DFT results

| Compound | Symmetry | System | Theory | Remark | Net spin on all the Ni atoms [electrons] | Net spin on all the O atoms [electrons] | Net spin on all the Zr atoms [electrons] |
|---|---|---|---|---|---|---|---|
| monoclinic ZrO2 | P21/c | Ni_Zr, charge state 0, total spin 1, approximate point group C1 | r2SCAN on HSE06 geometries | a lower, rearranged state exists | 0.97 | 1.05 | -0.02 |